First-principles data

1. trigonal Mg<sub>3</sub>Sc<sub>9</sub>O<sub>2</sub> in P-3m1, trigonal, Cd dopant on a Mg site (Cd<sub>Mg</sub>) (site 2 of 2), sublattice concentration 1/6: GGA-PBEsol average DOS within approximately ±0.4 eV of the Fermi level 0.963 states/eV per atom
2. trigonal In<sub>4</sub>N<sub>3</sub>P in P3m1, trigonal, neutral N-site vacancy (V<sub>N</sub>) (site 3 of 3), cell size N<sub>atoms</sub> = 32: r²SCAN average DOS within approximately ±0.4 eV of the Fermi level 0.137 states/eV per atom